Calculated properties

At the DFT (PBEsol) level, MoCo8 (space group I4/mmm) shows a transverse speed of sound in a polycrystal of 3.543 km/s and an elastic Debye temperature of 533.3 K. According to HSE06 hybrid DFT, BaSrCu4 (space group P6/mmm) has a calculated band gap of 0.0 eV.